Simulation summary

otherwise H-covered 4H-SiC(11-20), reaction CH3* + H* → CH2* + H2(g) (elimination from an adsorbed fragment; the group's H leaves with the other site's H) at two bonded surface atoms (Si-CH3 and C-H), 1.07 nm² cell
functional: RPBE//r2SCAN+rVV10
remark: not checked against measurements; the path's product lies well above the lowest
reaction energy (to the separated products): 3.90 eV
reaction energy (to the adsorbed products, before desorption): 3.93 eV
desorption energy of the gaseous product: -0.03 eV

aminated monoclinic HfO2(001), with 3.8 bridging NH2 and 3.8 bridging OH per nm², surface Hf atom (bonded to 5 O and N, and to O of the adsorbate; 1.2 Å below the adsorbate-free surface's top heavy atom) beside intact adsorbed EtOH, coverage 0.95 per nm²
functional: r2SCAN+rVV10
remark: the surface is metastable, as it has a lower form
shortest bond length Hf-O: 2.00 Å
longest bond length Hf-O: 2.23 Å
bond length Hf-N: 2.21 Å
bond length Hf-O (to the adsorbate): 2.37 Å